InLuMgSc (No. 216), in the MgLaScIn lattice by DFT-PBEsol -> electrical resistivity at 300 K 30.8 μΩ·cm
Nb5W3 (No. 123) by DFT-PBEsol -> electrical resistivity at 300 K 7.8 μΩ·cm
B3Ti (No. 12) by DFT (r2SCAN) -> electrical resistivity at 300 K 12.1 μΩ·cm
C2Lu3 (No. 164), in the Y3C2 lattice by DFT (r2SCAN) (remark: doubtful) -> electrical resistivity at 300 K 48.1 μΩ·cm
YRh2NiB (P4/mmm) by DFT-PBEsol (remark: doubtful) -> electrical resistivity at 300 K 11.6 μΩ·cm
HfN2Y (No. 166) by DFT (r2SCAN) -> electrical resistivity at 300 K 12.3 μΩ·cm
NbPtRh2 (No. 123) by DFT-PBEsol -> electrical resistivity at 300 K 15.9 μΩ·cm
C2N2TaTi3 (No. 187) by DFT (r2SCAN) -> electrical resistivity at 300 K 41.5 μΩ·cm
TaCuAl4 (P4/mmm) by DFT (r2SCAN) -> electrical resistivity at 300 K 22.4 μΩ·cm
IrMoV2 (No. 225) by DFT-PBEsol -> electrical resistivity at 300 K 47.0 μΩ·cm
In2Pd2Sc (No. 164) by DFT-PBEsol -> electrical resistivity at 300 K 9.9 μΩ·cm
Hf2N2Ta (No. 160) by DFT-PBEsol -> electrical resistivity at 300 K 72.8 μΩ·cm
HfMo2Si2Zr (No. 8), in the HfZrTa2Si2 lattice by DFT (r2SCAN) -> electrical resistivity at 300 K 60.1 μΩ·cm
WNi2Ag (P4/mmm) by DFT-PBEsol -> electrical resistivity at 300 K 9.7 μΩ·cm
HfN4Ti2Zr (No. 25) by DFT (r2SCAN) -> electrical resistivity at 300 K 23.3 μΩ·cm
HfMo2P4Ta (No. 38), in the TaNbMo2P4 lattice by DFT (r2SCAN) -> electrical resistivity at 300 K 27.7 μΩ·cm
SiTaV (No. 74) by DFT (r2SCAN) -> electrical resistivity at 300 K 42.0 μΩ·cm
CuLaP (No. 109) by DFT (r2SCAN) -> electrical resistivity at 300 K 85.0 μΩ·cm
AlRu3Sc2 (No. 65) by DFT (r2SCAN) -> electrical resistivity at 300 K 14.8 μΩ·cm
IrSrTa (No. 129) by DFT-PBEsol -> electrical resistivity at 300 K 17.7 μΩ·cm
α-Zr (No. 194) by DFT-PBEsol -> electrical resistivity at 300 K 50.3 μΩ·cm [measured: resistivity 41 μΩ cm (α, hcp, 298 K)]
AlCuMg (No. 189) by DFT (r2SCAN) -> electrical resistivity at 300 K 9.5 μΩ·cm
AlMo2Nb (No. 40), in the WMo2Al lattice by DFT-PBEsol -> electrical resistivity at 300 K 72.8 μΩ·cm
C2In2WZr3 (No. 156) by DFT-PBEsol -> electrical resistivity at 300 K 32.5 μΩ·cm